r²SCAN run on TiSiN (I4_1md), -0.8% biaxial strain in the (001) plane (remark: doubtful) finished: strain-induced change in total energy = 1.466 meV/atom, ⟨σ∥⟩ (tension positive) = -2.481 GPa